Calculated properties

| crystal | symmetry | case | theory | remark | ionization energy [eV] |
|---|---|---|---|---|---|
| Cl6Cs2MnTl | - | thin (110)-oriented layer, thickness t ≈ 8 Å (ordered-cell indices) | HSEsol | doubtful: this k-mesh is coarse for a metal | 6.8 |
| CdZrF6 | Fm-3m | (001) surface, 12.7 Å film | DFT-r2SCAN | - | 10.0 |
| AuRb3Sn4 (100) | Pmmn | 17.7 Å slab | DFT (LDA) | - | 2.9 |
| Cl2INa (10-10) | P6_3/mmc | 11.4 Å slab | DFT (LDA) | - | 6.2 |